DFT results

| crystal | space group | method | work of adhesion to Cu(001) by r2SCAN+rVV10 [J/m²] | wetting ratio with Cu(001) by r2SCAN+rVV10 |
|---|---|---|---|---|
| LuNi2B2C (lutetium nickel borocarbide) | I4/mmm | r2SCAN+rVV10 | 3.65 | 0.89 |